{"formula": "As4SiS8", "sg": "F-43m", "case": "at 1 GPa", "xc": "DFT (PBEsol)", "static k value": 23.9}